{"formula": "ferroelectric LiNbO3", "sg": "R3c", "case": "Ni on Nb's site", "xc": "DD-RSH-CAM", "distance from the Ni atom to its nearest neighbour, O (charge +2) [Å]": 1.82, "displacement of the Ni atom from the lattice site (charge +2) [Å]": 0.62, "distance from the Ni atom to its nearest neighbour, O (charge 0) [Å]": 2.03, "displacement of the Ni atom from the lattice site (charge 0) [Å]": 0.24, "distance from the Ni atom to its nearest neighbour, O (charge -3) [Å]": 2.04, "displacement of the Ni atom from the lattice site (charge -3) [Å]": 0.11}
{"formula": "YAG (Y3Al5O12)", "sg": "Ia-3d", "case": "interstitial Ni", "xc": "DFT-r2SCAN", "remark": "this charge state isn't settled", "distance from the Ni atom to its nearest neighbour, O (charge +3) [Å]": 1.82}